Computed values

Calculations on the point defect Pb_{Sn} in a sheet of HfSnPtSe6 (1 of 4 replaced) with DFT (r2SCAN) yield an ionization potential of 6.09 eV.